Calculated properties

| formula | symmetry | case | method | result |
|---|---|---|---|---|
| Au2SbI | P4/nmm | no spin | r2SCAN+rVV10 | atomic volume 30.9 Å3/atom |
| Bi₃InIr₄O₁₄ | R3̄m, #166 | - | DFT-r2SCAN | net magnetization 0.00 μB per atom |
| NaScGe₂S₆ | C2/c, #15 | - | r2SCAN+rVV10 | mass density 3.11 g/cm3; energy above the lowest-energy combination of other phases 52 meV/atom; E_coh per atom 4.18 eV per atom |
| MgMn2MoO6 | Pna21 | - | r2SCAN+U | E_form -2.20 eV per atom |
| Hf2TiN4 | Pnma | - | r2SCAN+rVV10 | theoretical band-gap energy 0.07 eV |
| Sc₂Zr₄O₈Se₂S | P3m1, #156 | - | DFT-HSE06 | theoretical band-gap energy 1.83 eV |
| CoBe₃O | P4̄m2, #115 | - | DFT-PBEsol | shear modulus of elasticity 113 GPa; modulus of elasticity 281 GPa |
| Y₄O₅ | P3̄m1, #164 | - | DFT-r2SCAN | atomic volume 15.9 Å3/atom |